harmonic transition-state theory on RPBE//rev-vdW-DF2 predicts that the loss of one H atom from adsorbed SiH2Cl to the Ir(111) surface, leaving SiHCl* and H* (remark: the saddle is mainly another motion than the bond's breaking) has a log10 of the forward rate constant in s⁻¹ (200 °C) of 11.6, a log10 of the forward rate constant in s⁻¹ (300 °C) of 11.7, a log10 of the forward rate constant in s⁻¹ (400 °C) of 11.8 and a log10 of the backward rate constant in s⁻¹ (300 °C, per site at unit coverages) of 4.0.

rev-vdW-DF2//r2SCAN+rVV10 predicts that the removal of one surface atom as AlCl3(g) on clean Al(100) surface after uptake of 6.3 Cl atoms/nm² (in-plane supercell area: 1.27 nm2) (remark: not checked against measurements; a rebuilt layer, which a real surface needn't reach; an upper bound) has a removal energy (at the easiest site found, with any ligands taken from the surface) of 1.22 eV.

LDA on r2SCAN+rVV10 geometries gives a shorted capacitor of polar (Pca21) Hf0.5Zr0.5O2 (111) between Ru(0001) electrodes (6 cation planes thick, ordered alloy, hcp Ru strained to fit the film, abrupt single-domain model, polarization counted from cubic fluorite, with 1 O added for each outermost cation at its top interface, at the top electrode) (remark: the same calculation in r2SCAN+rVV10 missed its lab check; includes any change in the interface's bonding) a change in the electron barrier on polarization switching (pointing away from the electrode minus toward it) of -0.02 eV.

RPBE predicts that a Si dangling bond (backed by two Ge and one Si) near the interface of HfO2/SiO2 on Si0.75Ge0.25(001) strained to Si (0.6 Å into the Si0.75Ge0.25 from interface 4, the lower (001) face of Si0.75Ge0.25 against SiO2, total charge 0, reaction: Si-H + NH3 → Si-NH2 + H2) (remark: one path at one site in one model; the bonds that change differ from those named; an end point may not be fully relaxed; more than one step, with one saddle converged; the path dips below its end; not checked against measurements) has a reverse barrier of 0.65 eV.

r2SCAN ΔSCF on r2SCAN+rVV10 geometries gives an O atom (in C3H9GeO3; bonded to C and Ge, and to Cu of the surface; one of 2 alike) of reacted Ge(OMe)4 (split into C3H9GeO3 (on Cu) and CH3O (on Cu)) on bare Cu(111) surface (coverage = 1.14/nm2) (remark: not checked against measurements; other products may be lower) a core-level O 1s binding-energy shift (relative to O bonded to C and Ge in gaseous Ge(OMe)4, after adding the adsorbate-free surface's work function) of -1.59 eV, an initial-state part of the O 1s shift (relative to O bonded to C and Ge in gaseous Ge(OMe)4, after adding the adsorbate-free surface's work function) of 1.01 eV and a final-state (screening) part of the O 1s shift (relative to O bonded to C and Ge in gaseous Ge(OMe)4, after adding the adsorbate-free surface's work function) of -2.60 eV.

RPBE//rev-vdW-DF2 gives the reaction Co(tmeda)Cl2* + SiI3* → Co(tmeda)Cl* + SiClI3* on Si-terminated CoSi2(111) (tmeda: tetramethylethylenediamine) (remark: this method puts whole depositions too far uphill) a reaction energy (each species adsorbed separately) of 0.25 eV.

HSE06 ΔSCF on r2SCAN+rVV10 geometries predicts that a B atom (in BCl2; bonded to 2 Cl, and to F of the surface) of reacted BCl3 (split into BCl2F (with F from the slab, with no bond to the surface) and Cl (on Si)) on Si(100)-(2×1), with one F on each dimer atom (coverage 0.85 per nm²) (remark: not checked against measurements; other products may be lower; less sure, as electrons probably drifted into a level that the hole pulls down) has a core-level B 1s binding-energy shift (relative to B bonded to 3 Cl in gaseous BCl3) of -0.05 eV.

RPBE gives W4/Pt(111) (not reacted with the substrate) (remark: the same calculation in r2SCAN+rVV10 missed its lab check) an energy of the heaped or upright form less the flat-lying form of 0.63 eV.

r2SCAN with HSE06 band edges predicts that Cu_Ba in rhombohedral TiBaO3 (R3m) (chemical potentials referenced to the elemental phases) (remark: not checked against measurements) has a formation energy with Fermi level in mid gap of 6.90 eV and a most stable charge with Fermi level in mid gap of 0.00 e.

r2SCAN meta-GGA gives the AlRu(111) surface (Pm-3m) (slab thickness 15.5 Å, 1×1 cell, relaxed, interplanar spacing at the cleavage plane 0.86 Å, terminations Ru and Al, Al side, Al site at depth 1.57 Å from the outermost atom) (remark: r2SCAN probably overstates the clean faces' magnetism) an outward displacement from the bulk site of -0.02 Å, a lateral displacement from the bulk site of 0.00 Å, a Bader charge of 1.95 e, a shortest Al-Ru distance of 2.557 Å and an atomic magnetic moment of 0.00 μB.

harmonic transition-state theory on rev-vdW-DF2 gives the reaction COH* → OH* + C* on Mo(111) (remark: this method missed its lab check on barriers) a log10 of the forward rate constant in s⁻¹ (200 °C) of 9.7, a log10 of the forward rate constant in s⁻¹ (300 °C) of 10.3, a log10 of the forward rate constant in s⁻¹ (400 °C) of 10.8 and a log10 of the backward rate constant in s⁻¹ (300 °C, per site at unit coverages) of -0.7.

PBE0-D3(BJ)/SMD//B3LYP-D4 with no outer waters predicts that the anation of [Ru(H2O)6]³⁺ by HS⁻ in aqueous medium to yield [Ru(HS)(H2O)5]²⁺ and H2O (ligand, in any protonation state: sulfide) (remark: the same calculation in ωB97M-V/SMD missed its lab check; the method's mean absolute error on like measurements is 8.8 log units) has a log10 of the binding constant at 25 °C of 29.7.

r2SCAN ΔSCF on r2SCAN+rVV10 geometries predicts that an F atom (bonded to Si of the surface; one of 2 alike) of reacted octafluorocyclobutane (split into C4F6 (with no bond to the surface) and 2 × F (on Si)) on bare NiSi(010), in the setting Pnma, whose b is the shortest axis (coverage 0.89 per nm²) (remark: its lab check passed, but had no case like this; the thin slab distorts; the surface is metastable, as it has a lower form; other products may be lower) has a core-level F 1s binding energy (from the Fermi level, calibrated to one measured line) of 685.03 eV.

a collision-limit estimate on ωB97M-V//PBE0-D3(BJ) predicts that the gas-phase reaction ReO3F → ReO3 + F (remark: not checked against measurements) has a log10 of an upper bound on the high-pressure rate constant in s⁻¹ (200 °C) of -38.9, a log10 of an upper bound on the high-pressure rate constant in s⁻¹ (300 °C) of -29.1 and a log10 of an upper bound on the high-pressure rate constant in s⁻¹ (400 °C) of -22.1.

ωB97X-D3(BJ) predicts that gaseous GeH2(PH3) (name: dihydrido(phosphine)germanium) has a zero-point energy of 1.124 eV, a lowest harmonic wavenumber of 166 cm-1 and a highest harmonic wavenumber of 2522 cm-1.

PBEsol (partly with r2SCAN force constants) + T-matrix predicts that In_Al in zinc-blende AlSb (neutral charge state) (remark: not checked against measurements) has a resonant phonon-scattering frequency of 1.3 THz.